We ran DFT (r2SCAN) on Mn(Re) in hexagonal rhenium (P63/mmc) and found that its Bader charge on Mn is 0.53 e, its magnetic moment on the Mn atom is 2.89 μ_B, its relaxation volume ΔV_rel is -1.6 Å³ and its closest Mn-Re contact is 2.73 angstrom.
We ran DFT (r2SCAN) on vacancy-assisted Mn migration in hexagonal molybdenum monocarbide (P-6m2) (on Mo's site, paired with a vacancy of Mo) and found that its net atomic charge of Mn from Bader analysis, lowest-energy state is 0.95 e, its local magnetic moment on Mn in the most stable configuration is 0.67 μ_B, its ΔV_rel (ground state) is -6.6 Å³ and its d_min(Mn-C) in the lowest-energy configuration is 2.04 angstrom.